[DD-PBE0 on HSE06 geometries] wurtzite aluminum nitride in P63mc, #186, nitrogen monovacancy paired with a scandium-for-aluminum substitution (V_N–Sc_Al), charge state -2, total spin 1/2, approximate point group C1: total aluminum spin population = 0.44 electrons, total nitrogen spin population = 0.20 electrons, total scandium spin population = 0.36 electrons